Y<sub>2</sub>Pd<sub>4</sub>SnGe<sub>3</sub> in P-4m2, #115 / r²SCAN / L*: 75 / CIELAB red-green coordinate a*: 6 / CIE b*: 6 / chroma in the CIE L*a*b* colour space: 9
Mg<sub>3</sub>Rh<sub>2</sub>Si in Fd-3m, #227 / r²SCAN / L*: 78 / CIELAB red-green coordinate a*: 6 / CIE b*: -4 / chroma in the CIE L*a*b* colour space: 7
Cu2AuSn in Ama2 / r²SCAN / L*: 85 / CIELAB red-green coordinate a*: -1 / CIE b*: 4 / chroma in the CIE L*a*b* colour space: 4
YMg<sub>4</sub>Pt<sub>15</sub> in P4/mmm, #123 / r²SCAN / L*: 83 / CIELAB red-green coordinate a*: -4 / CIE b*: -1 / chroma in the CIE L*a*b* colour space: 4
Y<sub>4</sub>AgInO in Cmcm, #63 / r²SCAN / L*: 78 / CIELAB red-green coordinate a*: -1 / CIE b*: 5 / chroma in the CIE L*a*b* colour space: 5
Sc<sub>5</sub>CuIn<sub>3</sub> in P6<sub>3</sub>/mcm, #193 / r²SCAN / L*: 73 / CIELAB red-green coordinate a*: 6 / CIE b*: 12 / chroma in the CIE L*a*b* colour space: 13
La<sub>3</sub>PdPt<sub>2</sub>In<sub>3</sub> in P-62m, #189 / r²SCAN / L*: 77 / CIELAB red-green coordinate a*: 2 / CIE b*: 9 / chroma in the CIE L*a*b* colour space: 9
Sr<sub>2</sub>Ni<sub>3</sub>PtGe<sub>4</sub> in P-4m2, #115 / r²SCAN / L*: 77 / CIELAB red-green coordinate a*: 3 / CIE b*: 10 / chroma in the CIE L*a*b* colour space: 11